Calculated properties

formula  space group  case  experiment  method  remark  result
cobalt palladium nitride CoPdN  P4/mmm  -  -  r2SCAN meta-GGA  -  net magnetic moment 0.00 μB/atom
intermetallic Zr13Pd11Cu2Pb13  P1  neutral vacancy on the zirconium sublattice, Zr-rich conditions  -  r2SCAN meta-GGA  -  formation energy 0.31 eV
K2MnAs2O7  P-421m  -  -  r2SCAN+U  -  formation energy -1.86 eV/atom
zinc beryllium selenide ZnBe4Se5  P21  -  -  r2SCAN+rVV10  -  density 4.57 g/cm³; energy above competing phases 14 meV/atom; cohesive energy 3.98 eV/atom
TlBi5B10O24  P21  -  -  HSE06+D3  -  net magnetic moment 0.00 μB/atom
Li3La3W2O12  Ia-3d  ion: O, by: vacancy, directions: 1  -  a search for hops corrected in HSE06 (with a learned potential, which alone relaxed some or all structures)  here with no correction for the supercell's size  migration barrier for O by vacancies along the easiest path, by HSE06 1.15 eV
Cr2B  I4/mcm  -  density = 6.53 g/cm³ (tetragonal)  r2SCAN meta-GGA  -  density 6.88 g/cm³; energy above competing phases 63 meV/atom; cohesive energy 4.59 eV/atom; states at Fermi level 0.71 per eV per atom
potassium scandium oxide KScO2  I-42d  -  -  r2SCAN meta-GGA  -  formation energy -2.92 eV/atom